Calculated properties

ZrAuIn in F-43m / DFT-HSE06 / theoretical direct band gap 0.89 eV / ρ 9.94 g/cm³ / E_hull (compound itself excluded from the hull) -63 meV atom⁻¹
Ag3ScCl6 in R-3 / DFT-HSE06 / theoretical direct band gap 4.47 eV / theoretical band gap including spin-orbit coupling 4.31 eV / ρ 3.97 g/cm³ / E_hull (compound itself excluded from the hull) 20 meV atom⁻¹
Ca2BiO2(AsO4) in Cmc2_1 / DFT-r2SCAN / theoretical direct band gap 3.83 eV
KNa2P in Pmmn / DFT-HSE06 / theoretical direct band gap 0.94 eV